one Sc atom on free-standing monolayer h-BN with a Stone-Wales defect, at the transition state for passing through by r²SCAN+rVV10 (remark: the highest hop lies on one face, not in the crossing) -> E_def of the sheet 1.97 eV
Sr single atom on defective free-standing 1H-TaS2 monolayer with one missing Ta atom, at the highest point of the minimum-energy path through the sheet by rev-vdW-DF2 -> E_def of the sheet 1.71 eV
one Ta atom on free-standing monolayer 1H-MoS2 with one S vacancy in the upper face, at 2% biaxial tension, at the transition state for passing through by r²SCAN+rVV10 -> E_def of the sheet 6.14 eV
one Cd atom on free-standing monolayer 1H-MoSe2 with one Se vacancy in the upper face, at the transition state for passing through by r²SCAN+rVV10 -> E_def of the sheet 5.28 eV
one Pb atom on free-standing monolayer h-BN with a 21.8° tilt boundary of pentagons and heptagons, with N-N bonds, at the transition state for passing through by r²SCAN+rVV10 -> E_def of the sheet 10.08 eV
V adatom on freestanding 1H-MoS2 (monolayer) with a triple S-column vacancy around one ring, at the highest point of the minimum-energy path through the sheet by r²SCAN+rVV10 -> E_def of the sheet 1.29 eV